B2 CoFe | BEEF-vdW | density of states within about 0.2 eV of the Fermi level: 0.786 states/eV per atom | mean Fermi velocity: 3.719 10⁵ m/s | spin polarisation near the Fermi level: -62.27 % | largest spin moment on one atom: 2.796 μB | magnetocrystalline anisotropy (positive for an easy axis): 0.000 meV/atom | magnetocrystalline anisotropy per volume (positive for an easy axis): 0.000 MJ/m³; vs observed: ordered moment 3 μB (B2, for Fe, ordered alloy, approximate value, polarised neutron diffraction); Fe0.5Co0.5 (alloy): magnetic anisotropy constant -0.0068 MJ/m³ (293 K, K1)
B4N2PAs (Cm) | DFT (r2SCAN) | formation energy: -0.2 eV/atom